DFT results

| formula | symmetry | case | method | remark | principal ²⁹Si hyperfine value (smallest in size) [MHz] | principal ²⁹Si hyperfine value (middle in size) [MHz] | principal ²⁹Si hyperfine value (largest in size) [MHz] |
|---|---|---|---|---|---|---|---|
| diamond cubic Si | Fd-3m | interstitial Y, charge +2, spin 1/2, about C3v symmetry, nucleus: Si with 4 Si at 2.33 to 2.54 Å and 1 Y at 2.87 Å, 2.87 Å from the atom with the most spin, mean of 3 alike | hybrid DFT (HSE06) | the isotropic part lacks core polarization | 1.33 | 1.80 | -24.0 |